| Crystal | Symmetry | Functional | Remark | Energy relative to the composition-weighted average of TaNb3N4 and TaNb3P4 in their Pmm2 forms [meV/atom] |
|---|---|---|---|---|
| TaNb3P2N2 | Pm, monoclinic | DFT-r2SCAN | doubtful: the cell and its end members may not have kept one structure | 161.9 |